Calculated properties

Ga1 Rh1 Ti1 (P6$_3$/mmc, No. 194) was studied in r²SCAN, where its reflectance (450 nm) equals 54 %, its reflectance (550 nm) equals 57 %, its reflectance (633 nm) equals 57 % and its reflectance (650 nm) equals 57 %.